C7H6P2 in No. 4; DD-RSH-CAM; calculated smallest direct gap 4.422 eV
PbHg2S3 in No. 9, on the lattice of CdHg2S3; r2SCAN0; calculated smallest direct gap 3.136 eV; median energy of the optical transitions 5.905 eV
CdMg5Se6 in No. 156; HSE06; calculated smallest direct gap 2.719 eV; shear modulus (Hill average) 17.46 GPa; Young's modulus (Hill average) 46.89 GPa; elastic constant C11 78.31 GPa; elastic constant C12 37.90 GPa; elastic constant C13 32.76 GPa
cubic CaSiO3 perovskite in Pm-3m, at 6 GPa; HSE06; calculated smallest direct gap 7.314 eV; hole mass (harmonic mean over directions) 0.846 m_e
BSb (boron antimonide) in No. 136; r2SCANh; calculated smallest direct gap 1.376 eV
C2H8ClNOSi in No. 2; HSE06+D3(BJ); calculated smallest direct gap 6.760 eV
Ag4Ge2S4TeSe in No. 8, -2% biaxial strain in the (001) plane; HSE06; calculated smallest direct gap 1.473 eV
CaBi2SnO6 in R3; r2SCAN; calculated smallest direct gap 3.584 eV
K2TaSBr5 in I4mm; evGW@r2SCAN; calculated smallest direct gap 4.633 eV
SnO2 (tin dioxide) in No. 87, on the lattice of PbO2; HSE06; calculated smallest direct gap 2.524 eV [observed: unstrained SnO2 (rutile, P42/mnm): band gap = 3.7 eV (0 K)]
Li2Au2SeS in No. 12, -0.5% biaxial strain in the (010) plane; PBEsol+D3(BJ); calculated smallest direct gap 1.486 eV
CH4 (methane) in No. 217; rVV10; calculated smallest direct gap 7.594 eV
Cs2GeBr3Cl2I in No. 8; r2SCAN; calculated smallest direct gap 0.799 eV
La2YIn3Se6 in No. 12; HSE12s; calculated smallest direct gap 1.786 eV; hole mass (harmonic mean over directions) 0.244 m_e
C4HClN2S2 in No. 14; vdW-DF2; calculated smallest direct gap 1.666 eV
La4GeZrO10 in No. 38; r2SCAN; calculated smallest direct gap 3.685 eV
Ag4Y3SbO4S4 in No. 107, on the lattice of Ag4Bi3SbO4S4; TM; calculated smallest direct gap 1.563 eV
CdZn5Se4Te2 in P31m, +1.6% biaxial strain in the (0001) plane; PBEsol0; calculated smallest direct gap 2.286 eV
Hg3CdS2Se2 in No. 35, on the lattice of Hg3PbS2Se2; revM11; calculated smallest direct gap 4.854 eV
HgN3 (mercurous azide) in No. 14, at 1.5 GPa; B1WC; calculated smallest direct gap 3.416 eV
PbGe4S2Te3 in No. 8; HSE06 (remark: doubtful); calculated smallest direct gap 0.595 eV
CSe2 in Pa-3, at 1 GPa; evGW0@PBEsol; calculated smallest direct gap 4.147 eV
K2GeCl6 in No. 87; TPSSh; calculated smallest direct gap 3.064 eV
gamma-lead tetragermanate, +3.6% uniaxial strain along [100], other dimensions held; evGW0@PBEsol; calculated smallest direct gap 5.458 eV
YSc2BN4 in No. 47; HSE06; calculated smallest direct gap 1.222 eV
BaAg2SnSe3Te in No. 1, -3% biaxial strain in the (001) plane; ωB97X; calculated smallest direct gap 5.212 eV; median energy of the optical transitions 9.742 eV
GeSb4S7 in No. 164, +0.75% biaxial strain in the (0001) plane; r2SCAN0; calculated smallest direct gap 1.541 eV
C3H6N2S in No. 14, at 1 GPa; HSE06+D3(BJ) (remark: doubtful: the cells may differ in a second way, such as a distortion that only some of them made, so their differences needn't come from the stated change); calculated smallest direct gap 4.822 eV
C8H9NOS in No. 2, at 4.5 GPa; HISS; calculated smallest direct gap 4.796 eV; hole mass (harmonic mean over directions) 1.653 m_e
Ba2CuAgSb2 in No. 187, -1% uniaxial strain along [11-20]; HSE06; calculated smallest direct gap 0.877 eV; energy relative to the unstrained cell 0.807 meV/atom; uniaxial stress, positive in tension -0.888 GPa
Li3SbO4 (lithium orthoantimonate) in No. 139; HSE06; calculated smallest direct gap 4.201 eV; hole mass (harmonic mean over directions) 1.189 m_e
SiP2O7 in P63/m, +2% biaxial strain in the (0001) plane; HSE06@PBE; calculated smallest direct gap 7.950 eV